Mg4Ge2SnSiN8 (P1) / optB88-vdW (remark: doubtful: it includes the strain energy of another functional's geometry) / excess enthalpy over a mechanical mixture of Pc Mg2GeSiN4 and Pc Mg2GeSnN4 0.191 meV atom⁻¹